Calculated properties

PET-OMat-S (machine-learned potential) predicts that Co6FeMn (Fm-3m) has a vL (polycrystal) of 4.879 km s⁻¹, an aggregate shear-wave velocity VS of 2.962 km s⁻¹ and a Debye temperature (elastic) of 437.7 K.